[r²SCAN+rVV10 shifted to the HSE06 gap] CsCeZnS3 (Cmcm): refractive index along the a axis at 589 nm = 2.09, nb(589 nm) = 1.98, c-axis refractive index at 589 nm = 2.08
[r²SCAN+rVV10] C22H24N2O18 (P-1): atomic volume = 8.7 A^3/atom